Simulation summary

When aluminum(I) bromide (AlBr) [F-43m] is calculated with DFT-r2SCAN, the net magnetization is 0.00 μB/atom.
When BiGaF8 [P-1] is calculated with HSE06+D3, the net magnetization is 0.00 μB/atom.
When Y3Co2B2N3 [I4/mmm] is calculated with DFT-r2SCAN, the net magnetization is 0.00 μB/atom.
We ran r2SCAN+rVV10 on IrSbTe [P213] and found that its net magnetization is 0.00 μB/atom.
When SiPSe [P21] is calculated with r2SCAN+rVV10, the net magnetization is 0.00 μB/atom.
When Cu2Si4O9 [P21/c] is calculated with r2SCAN+U+rVV10, the net magnetization is 0.00 μB/atom.
When beta-Mg3As2 [P-3m1] is calculated with r2SCAN+rVV10, the net magnetization is 0.00 μB/atom.
We ran DFT-r2SCAN on MgAl4GeN6 [P21] and found that its net magnetization is 0.00 μB/atom.
We ran DFT-r2SCAN on Mn5Ge [Cmmm] (remark: the magnetic order is undecided) and found that its net magnetization is 0.40 μB/atom.
When NaZr6Al6C9Sb2 [P-3m1] is calculated with r2SCAN+rVV10, the net magnetization is 0.00 μB/atom.
We ran DFT-r2SCAN on GdBeBO4 [P1] (remark: the magnetic order is undecided) and found that its net magnetization is 0.00 μB/atom.
When IrSiAs [Pmn21] is calculated with DFT-r2SCAN, the net magnetization is 0.00 μB/atom.
When inverse perovskite Ba3GeO [Pnma] is calculated with DFT-r2SCAN, the net magnetization is 0.00 μB/atom.
When copper dioxide (CuO2) [P21/c] is calculated with r2SCAN+U+rVV10, the net magnetization is 0.00 μB/atom.
We ran DFT-r2SCAN on sulfur(VI) oxide (SO3) [P212121] and found that its net magnetization is 0.00 μB/atom.
When TaGeAs [C2/m] is calculated with DFT-r2SCAN, the net magnetization is 0.00 μB/atom.